{"formula": "Nb₄Al₃", "sg": "P6/mmm, hexagonal", "xc": "r2SCAN", "basal-plane ρ_e-ph at 300 K [μΩ-cm]": 73.97, "phonon-limited resistivity along the c axis at 300 K [μΩ-cm]": 30.23, "electron-phonon interaction constant lambda": 0.832, "average distance an electron travels between collisions at 300 K [nm]": 2.392}
{"formula": "ZnLaPtAu", "sg": "R3m, rhombohedral", "case": "same cell size and shape as MgLaPtAu", "xc": "PBEsol", "basal-plane ρ_e-ph at 300 K [μΩ-cm]": 16.47, "phonon-limited resistivity along the c axis at 300 K [μΩ-cm]": 37.38, "electron-phonon interaction constant lambda": 0.387, "average distance an electron travels between collisions at 300 K [nm]": 8.007}
{"formula": "Mg₃TaIr₄", "sg": "P4/mmm, tetragonal", "xc": "r2SCAN", "basal-plane ρ_e-ph at 300 K [μΩ-cm]": 5.442, "phonon-limited resistivity along the c axis at 300 K [μΩ-cm]": 3.230, "electron-phonon interaction constant lambda": 0.115, "average distance an electron travels between collisions at 300 K [nm]": 38.29}
{"formula": "Sc3NiAl3Si2", "sg": "P-62m", "xc": "r2SCAN", "basal-plane ρ_e-ph at 300 K [μΩ-cm]": 24.92, "phonon-limited resistivity along the c axis at 300 K [μΩ-cm]": 45.72, "electron-phonon interaction constant lambda": 0.309, "average distance an electron travels between collisions at 300 K [nm]": 7.738}